YVSi in P4/nmm, No. 129 by DFT (r2SCAN) → crystal density 4.89 g/cc, energy relative to competing phases 42 meV atom⁻¹, cohesive energy E_c 5.12 eV per atom, total DOS at the Fermi energy 0.41 per eV per atom